Calculated properties

1. YTaCo4B4 in P4/mmm: the Boltzmann equation for a metal (r²SCAN, scaled by Ziman's formula, with PBEsol's spin-orbit correction) phonon-limited resistivity at 77 K by Ziman's formula in r2SCAN, with any correction for spin-orbit coupling 3.40 μΩ cm
2. ReTi2 in P-3m1: the Boltzmann equation for a metal (r²SCAN, scaled by Ziman's formula, with PBEsol's spin-orbit correction) phonon-limited resistivity at 77 K by Ziman's formula in r2SCAN, with any correction for spin-orbit coupling 2.95 μΩ cm
3. NbTa3C in C2/m: the Boltzmann equation for a metal (r²SCAN, scaled by Ziman's formula, with PBEsol's spin-orbit correction) phonon-limited resistivity at 77 K by Ziman's formula in r2SCAN, with any correction for spin-orbit coupling 3.57 μΩ cm
4. ZrSiTe in P4/nmm: the Boltzmann equation for a metal (r²SCAN, scaled by Ziman's formula, with PBEsol's spin-orbit correction) phonon-limited resistivity at 77 K by Ziman's formula in r2SCAN, with any correction for spin-orbit coupling 2.63 μΩ cm
5. LuPt in Pnma: the Boltzmann equation for a metal (r²SCAN, scaled by Ziman's formula, with PBEsol's spin-orbit correction) phonon-limited resistivity at 77 K by Ziman's formula in r2SCAN, with any correction for spin-orbit coupling 5.35 μΩ cm
6. CaAg2Au4 in I4/mmm: the Boltzmann equation for a metal (r²SCAN, scaled by Ziman's formula, with PBEsol's spin-orbit correction) phonon-limited resistivity at 77 K by Ziman's formula in r2SCAN, with any correction for spin-orbit coupling 2.79 μΩ cm
7. AuPt2 in P-3m1: the Boltzmann equation for a metal (r²SCAN, scaled by Ziman's formula, with PBEsol's spin-orbit correction) phonon-limited resistivity at 77 K by Ziman's formula in r2SCAN, with any correction for spin-orbit coupling 2.50 μΩ cm
8. NiLuSi2 in Cmcm: the Boltzmann equation for a metal (r²SCAN, scaled by Ziman's formula, with PBEsol's spin-orbit correction) phonon-limited resistivity at 77 K by Ziman's formula in r2SCAN, with any correction for spin-orbit coupling 2.49 μΩ cm